Computed values

Calculations on Heusler TiRu2Sn with LDA (remark: without LO-TO splitting) yield a maximum zone-center phonon frequency (no LO-TO splitting) of 231 cm^-1.
Calculations on NbInO2 (#166) (fixed VInO2 cell) with r2SCAN (remark: without LO-TO splitting) yield a maximum zone-center phonon frequency (no LO-TO splitting) of 535 cm^-1.